| crystal | symmetry | functional | formation energy referenced to the C2/m phases of PtPdS4 and PtPdSe4 [meV/atom] |
|---|---|---|---|
| PtPdSe2S2 | C2/m | r²SCAN+D3(BJ) | -0.152 |